* monoclinic ZrO2 (P21/c), Si on Zr's site next to Sr on Zr's site, charge -1, spin 1/2, about C1 symmetry, nucleus: Zr with 7 O at 2.07 to 2.28 Å, 2.17 Å from the atom with the most spin: PBEsol on HSE06 geometries (remark: this charge is never the stable one; the isotropic part is numerically unsure by about 3 MHz; the isotropic part lacks core polarization) ⁹¹Zr isotropic hyperfine coupling constant 6.60 MHz